Relaxed structures from a DFT study of Au on B's site at the B core of the 30° Shockley partial in BAs (F-43m)

They can include metastable forms and reference structures, such as a clean host or a free molecule. Learned potentials proposed many of the starting structures, and made any amorphous part.

The defect in the dipole's cell (As288AuB287), relaxed in r2SCAN:
576
Lattice="18.0959 -16.6167 0.8433 17.1672 16.6167 -0.6945 0 0 13.5337" pbc="T T T"
As 10.532 7.951 -0.274
As 16.157 7.886 -0.193
B 12.5 8.638 -0.184
B 24.275 8.632 -0.205
As 12.531 10.723 -0.151
B 14.56 3.083 -0.069
B 20.454 3.097 -0.056
As 14.496 5.148 -0.134
As 20.418 5.16 -0.112
B 16.442 5.846 -0.128
B 22.353 5.864 -0.14
As 22.344 7.924 -0.137
Au 18.401 8.625 -0.125
B 14.506 11.408 -0.084
B 20.384 11.423 -0.056
As 18.512 2.415 -0.032
As 18.384 10.983 0.037
As 14.563 13.484 -0.012
As 20.421 13.489 -0.018
B 16.536 14.187 0.025
B 12.793 0.324 0.074
B 22.656 -2.412 0.219
As 10.902 -0.392 0.152
B 10.938 -2.474 0.259
As 24.706 -5.854 0.376
B 9.052 -5.304 0.408
As 9.053 -3.284 0.404
As 26.685 -3.018 0.419
As 7.091 -5.941 0.509
B 26.677 -5.13 0.467
B 5.19 -2.451 0.622
B 28.705 -2.372 0.773
As 5.232 -0.358 0.752
B 3.344 0.359 0.837
As 34.769 -0.338 0.98
B 32.853 0.363 1.023
As 3.545 2.441 1.012
B 5.55 3.114 1.085
As 28.855 -0.294 1.156
As 5.591 5.192 1.157
B 29.116 3.187 1.298
As 29.144 5.235 1.326
B 7.576 5.855 1.317
B 25.264 5.91 1.446
B 9.552 8.662 1.386
As 9.645 2.365 1.497
As 27.184 2.521 1.488
As 11.556 5.17 1.487
As 23.336 5.187 1.541
B 13.52 5.868 1.545
As 13.467 7.952 1.545
As 25.26 7.958 1.459
As 15.577 2.419 1.65
As 21.443 2.41 1.638
B 11.603 3.09 1.558
B 17.525 3.124 1.642
B 23.367 3.121 1.58
As 17.475 5.207 1.583
B 19.453 5.853 1.594
B 15.421 8.641 1.571
B 21.47 8.625 1.624
As 15.476 10.724 1.612
As 21.358 10.691 1.602
As 25.4 -0.297 1.75
B 21.537 0.341 1.722
B 17.41 11.513 1.708
As 17.468 13.549 1.748
B 19.452 14.183 1.702
B 17.749 -13.468 1.85
As 8.096 -0.562 1.753
As 13.749 -0.358 1.8
As 19.602 -0.349 1.754
B 9.905 0.314 1.81
B 15.681 0.346 1.764
As 19.616 7.894 1.773
As 15.791 -14.165 1.859
As 17.798 -11.397 1.91
B 19.759 -10.71 1.926
As 19.777 -8.635 1.95
B 15.868 -7.942 1.947
As 15.852 -5.874 1.935
B 17.797 -5.183 1.921
As 17.753 -3.113 1.87
B 13.841 -2.43 1.886
B 19.697 -2.421 1.866
B 13.917 -10.694 1.961
As 13.924 -8.633 1.979
B 21.74 -7.949 1.991
As 21.735 -5.871 1.971
B 11.949 -5.209 1.994
B 23.698 -5.175 2.032
As 11.916 -3.142 1.952
As 23.667 -3.096 1.961
B 25.619 -2.36 2.019
As 25.685 -8.661 2.136
B 10.038 -7.98 2.083
As 10.021 -5.93 2.091
B 8.075 -2.566 2.088
As 27.67 -5.854 2.204
B 6.13 -5.248 2.229
B 27.169 0.569 2.173
As 6.137 -3.195 2.263
B 29.655 -5.19 2.375
B 6.349 0.323 2.419
As 29.701 -3.109 2.451
B 31.704 -2.432 2.532
As 2.384 -0.344 2.517
B 0.462 0.362 2.564
As 31.904 -0.346 2.701
B 30.027 0.353 2.778
As 6.554 2.39 2.771
As 30.082 2.456 2.93
B 28.176 5.923 3.04
B 8.575 3.03 3.092
B 26.213 3.284 3.14
As 8.573 5.139 3.054
As 26.217 5.288 3.135
B 10.547 5.854 3.145
As 10.53 7.953 3.117
B 22.368 5.87 3.249
As 16.476 7.945 3.238
B 12.493 8.642 3.22
B 24.33 8.63 3.202
As 12.529 10.728 3.241
As 12.62 2.405 3.299
As 18.519 2.419 3.349
As 24.332 2.453 3.276
B 14.575 3.108 3.318
B 20.465 3.089 3.333
As 14.526 5.182 3.255
As 20.429 5.154 3.292
B 16.486 5.874 3.272
As 22.412 7.936 3.284
B 18.445 8.642 3.293
As 18.432 10.72 3.324
B 14.507 11.41 3.308
B 20.39 11.396 3.305
B 18.616 0.345 3.436
B 24.364 0.363 3.388
As 14.555 13.489 3.385
As 20.418 13.469 3.356
B 16.519 14.221 3.44
As 18.7 -14.166 3.532
B 16.764 -2.421 3.55
As 16.683 -0.349 3.461
As 22.48 -0.344 3.452
B 12.743 0.336 3.478
B 14.848 -13.456 3.578
B 20.677 -13.472 3.555
As 14.882 -11.39 3.631
As 20.731 -11.401 3.619
B 16.831 -10.702 3.612
As 16.844 -8.633 3.634
B 18.796 -7.944 3.637
As 18.783 -5.873 3.623
B 14.872 -5.187 3.627
B 20.737 -5.185 3.643
As 14.83 -3.119 3.579
As 20.694 -3.114 3.584
B 10.931 -2.455 3.647
B 22.642 -2.412 3.606
As 10.811 -0.391 3.557
B 22.707 -10.722 3.679
As 22.728 -8.639 3.699
B 12.953 -7.948 3.684
As 12.935 -5.887 3.674
As 11.016 -8.65 3.751
B 24.7 -7.953 3.793
As 24.709 -5.857 3.758
B 9.039 -5.234 3.8
B 26.683 -5.138 3.849
As 9.021 -3.169 3.797
As 26.7 -3.033 3.796
As 7.106 -5.93 3.897
B 5.208 -2.472 4
B 27.23 0.563 3.997
B 28.733 -2.39 4.136
As 5.342 -0.386 4.108
B 3.414 0.351 4.194
As 28.987 -0.317 4.417
As 34.74 -0.322 4.406
B 32.819 0.369 4.441
As 3.558 2.435 4.388
B 5.556 3.108 4.458
As 5.595 5.189 4.535
B 29.137 3.195 4.648
As 27.219 2.511 4.717
As 29.152 5.239 4.699
B 7.577 5.854 4.698
B 9.549 8.663 4.773
As 9.62 2.357 4.887
B 11.594 3.084 4.943
As 11.556 5.167 4.871
As 23.336 5.187 4.937
B 13.525 5.865 4.928
B 25.266 5.913 4.861
As 13.513 7.945 4.907
As 25.279 7.961 4.875
B 15.489 8.631 4.938
As 25.527 -0.285 5.008
As 15.581 2.416 5.031
As 21.441 2.407 5.032
B 17.525 3.107 5.028
B 23.364 3.121 4.973
As 17.474 5.179 4.974
B 19.425 5.863 4.966
As 19.411 7.934 4.984
B 21.363 8.621 4.951
As 15.495 10.707 4.988
As 21.345 10.683 4.977
B 17.46 11.4 5.026
B 15.691 0.344 5.133
B 21.519 0.337 5.132
As 17.5 13.478 5.084
B 19.462 14.168 5.072
B 17.744 -13.466 5.242
As 13.767 -0.358 5.164
As 19.591 -0.351 5.156
B 9.796 0.302 5.247
As 15.781 -14.161 5.252
As 17.795 -11.396 5.296
B 13.922 -10.691 5.341
B 19.757 -10.707 5.312
As 19.776 -8.633 5.334
B 15.871 -7.941 5.331
As 15.852 -5.874 5.32
B 17.797 -5.183 5.306
As 11.922 -3.142 5.329
As 17.751 -3.114 5.256
As 23.681 -3.089 5.337
B 13.845 -2.429 5.264
B 19.694 -2.422 5.252
As 13.929 -8.631 5.363
B 21.74 -7.947 5.374
As 21.738 -5.868 5.354
B 11.955 -5.208 5.373
B 23.704 -5.17 5.412
B 25.644 -2.348 5.381
As 25.683 -8.662 5.52
B 10.052 -7.98 5.466
As 10.028 -5.932 5.458
As 27.666 -5.852 5.592
B 6.12 -5.258 5.614
B 8.046 -2.562 5.554
As 6.118 -3.209 5.661
B 29.649 -5.184 5.766
As 29.687 -3.099 5.849
B 31.683 -2.427 5.926
As 8.034 -0.558 5.916
As 2.413 -0.354 5.874
B 6.232 0.336 5.859
B 0.497 0.365 5.932
As 31.803 -0.335 6.117
B 29.854 0.387 6.202
As 6.527 2.398 6.165
As 30.033 2.468 6.321
As 8.569 5.14 6.439
B 28.185 5.91 6.421
B 8.565 3.034 6.479
B 26.278 3.111 6.51
As 26.256 5.194 6.511
B 10.547 5.853 6.526
As 10.545 7.951 6.49
As 24.359 2.43 6.65
As 14.526 5.179 6.64
B 22.346 5.87 6.627
As 16.463 7.938 6.644
As 22.332 7.933 6.63
B 12.524 8.636 6.584
B 24.274 8.636 6.564
As 12.542 10.721 6.616
B 24.517 0.371 6.735
As 12.628 2.404 6.678
As 18.512 2.41 6.734
B 14.578 3.107 6.7
B 20.451 3.096 6.707
As 20.407 5.166 6.657
B 16.484 5.865 6.659
B 18.421 8.624 6.661
As 18.425 10.695 6.709
B 14.522 11.399 6.683
B 20.378 11.381 6.687
As 20.401 13.454 6.741
As 16.665 -0.352 6.848
As 22.566 -0.356 6.809
B 12.8 0.334 6.841
B 18.595 0.338 6.825
As 14.569 13.476 6.755
B 16.547 14.169 6.792
As 18.712 -14.166 6.913
B 20.685 -13.474 6.934
B 16.759 -2.423 6.934
As 10.906 -0.385 6.919
B 14.825 -13.464 6.968
As 14.874 -11.394 7.018
As 20.734 -11.402 7
B 16.827 -10.705 6.998
As 16.843 -8.634 7.019
B 18.796 -7.945 7.021
As 18.785 -5.873 7.006
B 14.868 -5.188 7.012
B 20.741 -5.184 7.025
As 14.824 -3.119 6.964
As 20.702 -3.111 6.964
B 10.941 -2.47 7.026
B 22.658 -2.419 6.983
B 22.709 -10.725 7.06
As 11.021 -8.651 7.137
As 22.725 -8.64 7.08
B 12.956 -7.951 7.07
As 12.931 -5.888 7.06
As 24.704 -5.855 7.142
B 24.693 -7.952 7.174
B 9.057 -5.302 7.176
B 26.675 -5.129 7.234
As 9.055 -3.282 7.17
As 26.683 -3.018 7.185
As 7.096 -5.937 7.277
B 5.176 -2.475 7.386
B 28.702 -2.371 7.54
As 5.225 -0.372 7.516
B 3.342 0.353 7.604
As 34.773 -0.351 7.751
B 32.857 0.358 7.791
As 3.544 2.437 7.779
As 28.853 -0.293 7.923
B 5.549 3.112 7.851
As 5.59 5.191 7.923
B 29.118 3.186 8.066
As 29.146 5.234 8.094
B 7.573 5.855 8.081
B 9.543 8.662 8.139
B 25.265 5.907 8.208
As 25.262 7.956 8.217
As 9.645 2.364 8.263
As 27.186 2.52 8.255
B 11.604 3.091 8.324
B 23.369 3.113 8.341
As 11.557 5.17 8.252
As 23.337 5.18 8.3
B 19.424 5.843 8.348
B 13.522 5.865 8.31
As 13.502 7.944 8.292
As 19.399 7.916 8.33
B 15.475 8.625 8.335
B 21.35 8.613 8.332
As 15.574 2.41 8.418
As 21.451 2.383 8.386
B 17.521 3.098 8.413
As 17.47 5.168 8.36
As 15.49 10.703 8.38
As 21.34 10.677 8.359
B 17.458 11.382 8.423
As 8.093 -0.565 8.52
As 19.603 -0.357 8.518
As 25.401 -0.299 8.517
B 15.678 0.339 8.531
B 21.542 0.324 8.478
As 17.496 13.464 8.472
B 19.455 14.16 8.461
As 15.793 -14.168 8.626
B 17.75 -13.467 8.619
As 17.753 -3.116 8.637
B 19.697 -2.425 8.631
As 13.748 -0.362 8.567
B 9.903 0.312 8.577
As 17.797 -11.397 8.678
B 13.919 -10.695 8.73
B 19.759 -10.71 8.694
As 13.928 -8.634 8.749
As 19.777 -8.635 8.717
B 15.871 -7.942 8.716
As 15.853 -5.876 8.702
As 21.734 -5.871 8.738
B 17.797 -5.185 8.689
As 11.915 -3.143 8.719
As 23.667 -3.098 8.728
B 13.84 -2.433 8.653
B 10.04 -7.981 8.847
B 21.739 -7.949 8.758
B 11.948 -5.21 8.762
B 23.697 -5.175 8.799
B 25.618 -2.36 8.786
As 25.679 -8.661 8.895
As 10.02 -5.932 8.859
B 8.069 -2.571 8.853
B 27.169 0.568 8.941
As 27.668 -5.853 8.967
B 6.118 -5.258 8.993
As 6.128 -3.205 9.028
B 29.655 -5.188 9.136
As 29.7 -3.109 9.214
B 6.344 0.315 9.184
B 31.705 -2.435 9.294
As 2.382 -0.361 9.28
B 0.466 0.356 9.325
As 31.902 -0.35 9.466
B 30.027 0.352 9.545
As 6.551 2.384 9.536
As 30.083 2.455 9.698
As 8.568 5.136 9.818
B 28.175 5.922 9.805
B 8.571 3.026 9.857
B 26.212 3.284 9.905
As 26.215 5.287 9.9
B 10.539 5.852 9.904
As 10.514 7.952 9.858
B 12.466 8.638 9.943
B 24.296 8.619 9.932
As 24.332 2.451 10.041
As 20.437 5.088 10
As 14.515 5.171 10.022
B 16.474 5.855 10.04
B 22.358 5.851 10.001
As 16.446 7.926 10.032
As 22.364 7.919 9.99
B 18.419 8.591 10.027
As 12.526 10.726 9.997
As 12.615 2.398 10.065
As 18.518 2.399 10.113
B 20.473 3.046 10.065
B 14.569 3.098 10.085
As 18.429 10.675 10.112
B 14.507 11.405 10.069
B 20.378 11.376 10.073
As 14.557 13.482 10.142
As 20.413 13.452 10.123
As 16.68 -0.357 10.227
As 22.48 -0.347 10.218
B 12.739 0.33 10.245
B 18.614 0.332 10.203
B 24.364 0.362 10.154
B 16.528 14.186 10.166
As 18.702 -14.171 10.297
B 14.85 -13.461 10.345
B 20.678 -13.475 10.321
As 14.828 -3.122 10.346
B 16.762 -2.426 10.316
As 10.808 -0.396 10.324
As 14.883 -11.393 10.4
As 20.731 -11.402 10.386
B 16.832 -10.702 10.38
B 22.707 -10.722 10.445
As 16.845 -8.633 10.403
B 18.797 -7.945 10.405
As 12.934 -5.888 10.441
As 18.783 -5.874 10.391
B 14.871 -5.189 10.394
B 20.737 -5.186 10.41
As 20.694 -3.115 10.351
B 10.926 -2.461 10.413
B 22.642 -2.413 10.373
As 11.013 -8.651 10.516
As 22.727 -8.639 10.465
B 12.951 -7.949 10.451
As 24.708 -5.856 10.525
B 24.699 -7.952 10.558
B 9.027 -5.24 10.566
B 26.683 -5.137 10.613
As 9.014 -3.174 10.563
As 26.699 -3.033 10.562
As 7.087 -5.939 10.661
B 5.202 -2.482 10.768
B 27.229 0.564 10.765
B 28.732 -2.39 10.901
As 5.339 -0.393 10.875
B 3.413 0.343 10.957
As 28.986 -0.317 11.184
As 34.745 -0.343 11.153
B 32.824 0.359 11.203
As 3.558 2.43 11.154
B 5.555 3.106 11.223
As 5.594 5.188 11.301
B 29.136 3.194 11.415
As 27.216 2.512 11.485
As 29.15 5.239 11.466
B 7.577 5.853 11.464
As 19.53 7.734 11.533
B 9.55 8.663 11.531
As 11.54 5.158 11.634
B 25.259 5.911 11.623
As 13.421 7.941 11.631
As 25.254 7.958 11.624
As 9.614 2.35 11.652
B 11.585 3.075 11.708
B 23.361 3.12 11.736
As 17.47 5.162 11.733
As 23.331 5.185 11.696
B 19.462 5.739 11.666
B 13.501 5.857 11.686
B 15.346 8.624 11.654
B 21.382 8.584 11.693
As 25.526 -0.283 11.776
As 15.574 2.404 11.798
As 21.439 2.404 11.792
B 17.519 3.095 11.792
As 15.471 10.703 11.758
As 21.313 10.659 11.752
B 17.435 11.415 11.797
As 17.487 13.493 11.84
B 19.461 14.164 11.838
As 13.763 -0.364 11.931
As 19.59 -0.352 11.924
B 15.687 0.336 11.9
B 21.518 0.337 11.898
As 15.785 -14.167 12.017
B 17.745 -13.469 12.006
As 17.751 -3.114 12.023
B 13.842 -2.434 12.03
B 19.694 -2.423 12.02
B 9.792 0.296 12.014
As 17.796 -11.397 12.063
B 13.921 -10.692 12.108
B 19.758 -10.708 12.078
As 13.926 -8.632 12.13
As 19.778 -8.633 12.101
B 15.869 -7.941 12.099
B 21.742 -7.946 12.142
As 15.851 -5.874 12.087
As 21.739 -5.867 12.121
B 11.949 -5.211 12.139
B 17.796 -5.184 12.074
As 11.918 -3.145 12.095
As 23.68 -3.085 12.106
B 25.644 -2.347 12.149
B 10.034 -7.982 12.222
As 10.02 -5.934 12.222
B 23.704 -5.168 12.18
As 25.684 -8.662 12.284
B 8.04 -2.569 12.32
As 27.665 -5.852 12.356
B 6.097 -5.272 12.385
As 6.111 -3.216 12.429
B 29.647 -5.184 12.527
As 29.688 -3.099 12.611
As 2.413 -0.356 12.64
B 6.233 0.339 12.623
B 31.685 -2.427 12.687
As 8.031 -0.563 12.682
B 0.496 0.358 12.689
As 31.804 -0.335 12.881
As 6.527 2.4 12.93
B 29.855 0.387 12.967
As 30.033 2.468 13.087
B 8.564 3.034 13.246
As 8.567 5.14 13.206
B 28.18 5.91 13.187
B 26.274 3.114 13.278
As 26.25 5.197 13.277
B 10.544 5.853 13.293
As 12.615 2.39 13.444
As 24.354 2.435 13.418
B 24.515 0.376 13.503
As 16.664 -0.351 13.616
As 22.562 -0.344 13.581
B 18.594 0.342 13.594
As 18.712 -14.17 13.676
B 14.825 -13.465 13.732
B 20.686 -13.475 13.699
As 14.823 -3.119 13.731
As 20.701 -3.109 13.733
B 16.758 -2.422 13.701
As 14.873 -11.395 13.784
As 20.735 -11.402 13.766
B 16.827 -10.705 13.764
B 22.71 -10.725 13.827
As 16.842 -8.634 13.785
As 22.729 -8.64 13.848
B 12.948 -7.951 13.834
B 18.796 -7.944 13.788
As 12.928 -5.888 13.825
As 18.786 -5.872 13.773
B 14.866 -5.188 13.778
B 20.741 -5.182 13.793
As 11.008 -8.65 13.899
B 24.7 -7.952 13.943
